Within r2SCAN+D3(BJ), demicheleite-(Cl) (BiSCl) (under an applied pressure of 1.5 GPa) is found to have a conduction-band effective mass of 0.75 m_0. Within rSCAN, YScInN3 (Imm2) is found to have a conduction-band effective mass of 0.43 m_0. Within LAK, Ti3SiO8 (P2/m) (biaxially strained by -3.6% in the (001) plane, cell otherwise fixed) (remark: doubtful) is found to have a conduction-band effective mass of 1.11 m_0. In2TeS (Fmmm) was studied in r2SCAN (remark: doubtful: the gap is so narrow that the bands may be inverted), where its conduction-band effective mass equals 0.55 m_0. HfPtS2Se2 (P2/m) was studied in rev-vdW-DF2 (remark: doubtful), where its conduction-band effective mass equals 0.45 m_0. A two-dimensional structure of CuCl was studied in LDA, where its conduction-band effective mass equals 0.48 m_0. Within PBE, Ge3Si11 (Imm2) (under an applied pressure of 1.5 GPa) is found to have a conduction-band effective mass of 0.29 m_0. Within PBE+D3(BJ), ordered Ge0.5Si0.5O2 (C2) is found to have a conduction-band effective mass of 0.59 m_0. YCl3 (R-3) (under an applied pressure of 1 GPa) was studied in rev-vdW-DF2, where its conduction-band effective mass equals 1.53 m_0. WMo3O12 (Pm) (+1.5% biaxial strain in the (001) plane) was studied in rev-vdW-DF2, where its conduction-band effective mass equals 1.10 m_0. Within PBEsol, Ga6AlP3As4 (R3m) ((0001) plane strained biaxially by +1%) is found to have a conduction-band effective mass of 0.16 m_0. SrZrO3 (Pnma) (+1.5% uniaxial strain along [010], other dimensions held) was studied in rev-vdW-DF2, where its conduction-band effective mass equals 0.63 m_0. ordered W0.25Mo0.75S2 (Imm2) (biaxially strained by +3% in the (010) plane, cell otherwise fixed) was studied in GFN1-xTB (tight binding), where its conduction-band effective mass equals 0.73 m_0. GeSi3O8 (C2) (+2% biaxial strain in the (001) plane, other dimensions held) was studied in PBEsol, where its conduction-band effective mass equals 0.62 m_0. Within LAK, ordered Sn0.5Si0.5O2 (P-6m2) is found to have a conduction-band effective mass of 0.57 m_0. Within r2SCAN, ScTaO4 (P-4m2) (remark: doubtful) is found to have a conduction-band effective mass of 0.72 m_0. A two-dimensional structure of ordered In0.75Ga0.25Se0.75S0.25 (+1.5% in-plane biaxial strain) was studied in LDA, where its conduction-band effective mass equals 0.18 m_0. LaLuO3 (P3m1) was studied in RPBE (remark: doubtful), where its conduction-band effective mass equals 1.38 m_0. cubic Ca3PCl3 (constrained to the Ca3AsCl3 lattice) was studied in PBEsol, where its conduction-band effective mass equals 0.44 m_0. Within AM05, NaCuTa2O6 (R3) (under an applied pressure of 2 GPa) is found to have a conduction-band effective mass of 0.59 m_0. Within PBEsol, Sc6InN7 (C2/m) is found to have a conduction-band effective mass of 0.35 m_0. monoclinic HfO2 (P21/c) (-3% biaxial strain in the (010) plane) was studied in PBE, where its conduction-band effective mass equals 1.09 m_0. calomel (HgCl) ((100) plane strained biaxially by -2%) was studied in rev-vdW-DF2, where its conduction-band effective mass equals 0.47 m_0. ZrSnS2Se2 (P3m1) (-1% uniaxial strain along [1-100]) was studied in LDA (remark: doubtful: the gap is so narrow that the bands may be inverted), where its conduction-band effective mass equals 0.37 m_0.